Calculated properties

α-quartz silicon(IV) oxide, platinum interstitial defect (Pt_i), charge +1, spin 1/2, about C2 symmetry by r²SCAN on HSE06 geometries -> total net spin on oxygen atoms 0.23 electrons, total net spin on platinum atoms 0.76 electrons, total net spin on silicon atoms 0.00 electrons
C-type yttrium sesquioxide, vacancy on the oxygen sublattice (V_O), charge -1, spin 1/2, about C1 symmetry by HSE06 -> total net spin on oxygen atoms 0.37 electrons, total net spin on yttrium atoms 0.63 electrons